According to r2SCAN+rVV10, the reconstructed fluorinated rutile TiO$_{2}$(110) surface with terminal and bridging F, after adsorption of 0.9 HF/nm² (A = 1.15 nm² per surface cell) (remark: from a provisional projection; sensitive to the slab's thickness) has a mean ICOHP per F–Ti bond, added F with 1 Ti neighbours of -6.46 eV and an average F–Ti ICOBI of added F atoms coordinated to 1 Ti of 0.97.

At the r2SCAN+rVV10 level, the clean TiN(100) surface after uptake of 5.6 F atoms/nm² (A = 0.71 nm² per surface cell) (remark: from a provisional projection) shows a mean ICOHP per F–Ti bond, added F with 1 Ti neighbours of -6.33 eV and an average F–Ti ICOBI of added F atoms coordinated to 1 Ti of 0.91.